First-principles data

4H-SiC (P63mc), interstitial Mo, 4H polytype, charge +1, spin 1/2, about C3v symmetry | DD-PBE0 on HSE06 geometries | combined contribution of all carbon atoms to the net spin magnetisation 0.28 electrons | combined contribution of all molybdenum atoms to the net spin magnetisation 0.58 electrons | combined contribution of all silicon atoms to the net spin magnetisation 0.14 electrons